At the r²SCAN+rVV10 level, CsYZnTe3 (Cmcm) shows a D$_{calc}$ of 5.21 g/cm^3, an energy above the convex hull of competing phases of -20 meV/atom and an atomization energy per atom of 3.70 eV atom⁻¹. Experimentally, CsYZnTe3 (Cmcm) has a density of 5.229 g/cm³ (orthorhombic, 153 K, calculated from X-ray cell).

At the r2SCAN meta-GGA level, K$_2$Ti$_2$O$_5$ (potassium dititanate) (C2/m) shows a volume per atom of 15.6 A^3/atom.

According to optB86b-vdW, MoNb$_3$Te$_8$ (Pm) has a heat of formation of -0.39 eV atom⁻¹.

At the r²SCAN+rVV10 level, Au$_2$GeF$_8$ (P$\bar{1}$) shows a volume per atom of 13.4 A^3/atom.